{"formula": "La3Rh4Ge4", "sg": "Immm", "case": "r2SCAN-relaxed structure, a < b < c", "xc": "LAK", "(ρ₀λ)_a, constant mean free path [×10⁻¹⁶ Ω m²]": 17.3, "product of bulk resistivity and electron mean free path for current along b, with constant mean free path [×10⁻¹⁶ Ω m²]": 20.1, "(ρ₀λ)_c, constant mean free path [×10⁻¹⁶ Ω m²]": 50.1, "resistivity scaling figure of merit ρλ (constant-λ approximation, from orientation-averaged σ) [×10⁻¹⁶ Ω m²]": 23.5}
{"formula": "Pd2In", "sg": "Pnma", "xc": "r²SCAN", "remark": "not checked against measurements", "(ρ₀λ)_a, constant mean free path [×10⁻¹⁶ Ω m²]": 22.1, "product of bulk resistivity and electron mean free path for current along b, with constant mean free path [×10⁻¹⁶ Ω m²]": 11.1, "(ρ₀λ)_c, constant mean free path [×10⁻¹⁶ Ω m²]": 10.1, "orientation-averaged ρ₀λ figure of merit in the constant-mean-free-path approximation [×10⁻¹⁶ Ω m²]": 12.8}
{"formula": "tetragonal molybdenum monoboride", "xc": "TASK", "remark": "not checked against measurements", "(ρ₀λ)_a, constant mean free path [×10⁻¹⁶ Ω m²]": 9.27, "(ρ₀λ)_c, constant mean free path [×10⁻¹⁶ Ω m²]": 14.0, "orientation-averaged ρ₀λ figure of merit in the constant-mean-free-path approximation [×10⁻¹⁶ Ω m²]": 10.4}
{"formula": "CaNiIn4", "sg": "Cmcm", "xc": "TASK", "remark": "not checked against measurements", "(ρ₀λ)_a, constant mean free path [×10⁻¹⁶ Ω m²]": 12.5, "product of bulk resistivity and electron mean free path for current along b, with constant mean free path [×10⁻¹⁶ Ω m²]": 21.8, "(ρ₀λ)_c, constant mean free path [×10⁻¹⁶ Ω m²]": 17.0, "orientation-averaged ρ₀λ figure of merit in the constant-mean-free-path approximation [×10⁻¹⁶ Ω m²]": 16.3}
{"formula": "Nb7B4C4", "sg": "Immm", "case": "r2SCAN-relaxed structure, a < b < c", "xc": "r²SCAN", "(ρ₀λ)_a, constant mean free path [×10⁻¹⁶ Ω m²]": 13.9, "product of bulk resistivity and electron mean free path for current along b, with constant mean free path [×10⁻¹⁶ Ω m²]": 16.5, "(ρ₀λ)_c, constant mean free path [×10⁻¹⁶ Ω m²]": 59.3, "resistivity scaling figure of merit ρλ (constant-λ approximation, from orientation-averaged σ) [×10⁻¹⁶ Ω m²]": 20.1}